DFT results

## VAl5 in P6_322, (10-10) face, thickness t = 8.4 Å
PBEsol results
density of states N(E) averaged over approximately EF ± 0.2 eV: 0.625 states/eV per atom
DOS spin polarization near EF: -7.22 %
maximum site-projected spin moment: 1.955 Bohr magnetons

## Th2Ge, (101) thin film, film thickness ~12 Å
HSE06 results
density of states N(E) averaged over approximately EF ± 0.2 eV: 0.710 states/eV per atom

## Nb2W3Mo4 in P-3m1, (0001) face, thickness t = 16.6 Å
HSE06 results
density of states N(E) averaged over approximately EF ± 0.2 eV: 0.474 states/eV per atom

## Hf5Mn4Ga in P4/mmm, (1 1 0) face, thickness t = 8.9 Å
BLYP results
density of states N(E) averaged over approximately EF ± 0.2 eV: 1.148 states/eV per atom
DOS spin polarization near EF: -34.36 %
maximum site-projected spin moment: 2.654 Bohr magnetons

## Hf2ZnC in Cmcm, (0 0 1) face, thickness t = 6.7 Å
HSE06 results
density of states N(E) averaged over approximately EF ± 0.2 eV: 0.305 states/eV per atom

## MgPtAs in F-43m, (110) surface, 10.7 Å film
r²SCAN results
density of states N(E) averaged over approximately EF ± 0.2 eV: 0.346 states/eV per atom

## V4MnAl in P4/mmm
r²SCAN results
density of states N(E) averaged over approximately EF ± 0.2 eV: 1.049 states/eV per atom

## Ni2SeTe2 in P-1, (0 0 1) face, thickness t = 9.9 Å
HSEsol results
density of states N(E) averaged over approximately EF ± 0.2 eV: 0.372 states/eV per atom

## ScZrIrAg in F-43m
SG4 results
density of states N(E) averaged over approximately EF ± 0.2 eV: 0.813 states/eV per atom
mean Fermi speed: 3.382 10⁵ m/s

## ScZr2P in Cmcm
MS-PBEl results
density of states N(E) averaged over approximately EF ± 0.2 eV: 0.937 states/eV per atom

## TaWGe2Si2 in P4/mmm, (1 1 0) face, thickness t = 4.6 Å
HSE12s+SOC results
density of states N(E) averaged over approximately EF ± 0.2 eV: 0.428 states/eV per atom

## MgLaGa2Al in I-4m2, (100) surface, 6.5 Å film
PBEsol results
density of states N(E) averaged over approximately EF ± 0.2 eV: 0.819 states/eV per atom

## V11Fe in Immm, (001) surface, 6.2 Å film
r²SCAN results
density of states N(E) averaged over approximately EF ± 0.2 eV: 1.448 states/eV per atom

## L12 MnNi3 in Pm-3m, (3 1 1) face, thickness t = 5.3 Å
PBEsol results
density of states N(E) averaged over approximately EF ± 0.2 eV: 1.354 states/eV per atom
DOS spin polarization near EF: -26.00 %
maximum site-projected spin moment: 3.745 Bohr magnetons

## Sc3RuPt2 in P4/mmm
optPBE-vdW results
density of states N(E) averaged over approximately EF ± 0.2 eV: 0.398 states/eV per atom

## HfTa2Se6 in C2/m, isolated sheet, thickness 1 layer
HSE06+D3(BJ) results
density of states N(E) averaged over approximately EF ± 0.2 eV: 0.419 states/eV per atom